Within r2SCAN-L, Ac4SeS3Br4 (space group I-42m, no. 121) (remark: doubtful: it includes the strain energy of another functional's geometry) is found to have a formation energy referenced to the P4/nmm phases of AcSBr and AcSeBr of 3.994 meV per atom. Ac2SeSBr2 (space group P-4m2, no. 115) was studied in r2SCAN+D3(BJ) (remark: doubtful: it includes the strain energy of another functional's geometry), where its formation energy referenced to the P4/nmm phases of AcSBr and AcSeBr equals 10.81 meV per atom.